First-principles data

With MACE-MPA-0 (machine-learned potential), we obtain for GaAl7N8 (Cm) a cell volume per atom of 10.8 Å3/atom.

Calculations on W2Se3Te (P3m1) (under uniaxial strain of -3% in the [11-20] direction) with optB88-vdW (remark: doubtful) yield a CBM effective mass of 0.53 mₑ.